crystal  space group  theory  remark  formation energy [eV per atom]  lab value
hexagonal mercury(II) telluride  P63/mmc, No. 194  optPBE-vdW  -  0.07  HgTe (F-43m): formation enthalpy = -33.9 kJ/mol, or -0.176 eV/atom (298 K)
cubic intermetallic V7Co  Im-3m, No. 229  HSE06  -  -0.02  -
Sc3Zr3MnSb2  P-62m  r2SCAN  doubtful: it includes the strain energy of another functional's geometry  -0.57  -
TiMnIrCu  P42/mmc  r2SCAN+rVV10  doubtful  -0.46  -